Computed values

1. hydrogenated silicon-rich silicon nitride (SRN, a-SiN:H, H atomic fraction 13%) represented by Si52N56H16, reaction Si-H + HBr → Si-Br + H2 of one molecule with one Si-H bond, at one 1.5 Å bond picked for a low transition state and for a low product, with the attacked Si bonded to 1 H, 2 N and 1 Si, and the leaving H to 1 Si, in the product: r2SCAN+rVV10 (remark: the glass is a bond-switching model) net charge on the attacked Si by Bader partitioning 2.04 e, Bader charge on the Br atom of the molecule -0.71 e
2. amorphous SiC:H with a hydrogen content of 42 at.% (simulation cell Si40C44H60), reaction Si-Si + H2S → Si-SH + H-Si of one molecule with one Si-Si bond, at one 2.39 Å bond picked as typical, with the attacked Si bonded to 1 H, 2 C and 1 Si, and the leaving Si to 2 C and 2 Si at angles of 95°, 115° and 130° to the bond, at the transition state: r2SCAN+rVV10 (remark: the glass is a bond-switching model; other bonds change too) net charge on the attacked Si by Bader partitioning 2.57 e, Bader charge on the leaving Si atom 1.57 e, Bader charge on the S atom of the molecule -0.34 e, Bader effective charge of the H atom that undergoes transfer -0.55 e
3. OSG (SiCOH) with a Si-CH2-Si to Si-O-Si ratio of 1:3 (Si32C16O48H32 cell), reaction Si-C + H2S → Si-SH + H-C of one molecule with one Si-C bond, single Si–C bond (1.87 Å) selected for a low-lying transition state, with the Si under attack coordinated by 2 O + 2 C and the leaving C coordinated by 2 H + 2 Si, angles to the bond 109°, 110° and 111°, bare site before the molecule approaches: r2SCAN+rVV10 (remark: the glass is a bond-switching model) net charge on the attacked Si by Bader partitioning 3.04 e, Bader charge on the leaving C atom -1.44 e
4. Si44O66 model of amorphous SiOₓ with x = 1.5, reaction Si-O + HCl → Si-Cl + H-O of one molecule with one Si-O bond, once reacted, at one 1.63-Å bond, selected as giving a low product energy, whose attacked Si carries 4 O and whose leaving O carries 2 Si set at 153° to the bond: r2SCAN+rVV10 (remark: the glass is a bond-switching model) net charge on the attacked Si by Bader partitioning 3.21 e, Bader charge on the leaving O atom -1.49 e, Bader charge on the Cl atom of the molecule -0.76 e, Bader effective charge of the H atom that undergoes transfer 0.67 e
5. amorphous MgSiO3 network, reaction Si-O + HBr → Si-Br + H-O of one molecule with one Si-O bond, at one 1.64 Å bond picked for a low transition state, with the attacked Si bonded to 4 O, and the leaving O to 2 Si and 1 Mg at angles of 124° and 130° to the bond, at the transition state: r2SCAN+rVV10 (remark: a learned potential made the glass; other bonds change too) net charge on the attacked Si by Bader partitioning 3.15 e, Bader charge on the leaving O atom -1.55 e, Bader charge on the Br atom of the molecule -0.65 e, Bader effective charge of the H atom that undergoes transfer 0.61 e
6. a-SiO2 with OH:Si = 1:6 (Si36O75H6 cell), reaction Si-O + HBr → Si-Br + H-O of one molecule with one Si-O bond, initial adsorbate-free structure, one representative bond, r = 1.59 Å, attacked atom Si (neighbors O ×4), leaving atom O (neighbors Si ×2, bond angle 172°): r2SCAN+rVV10 (remark: the glass is a bond-switching model) net charge on the attacked Si by Bader partitioning 3.27 e, Bader charge on the leaving O atom -1.64 e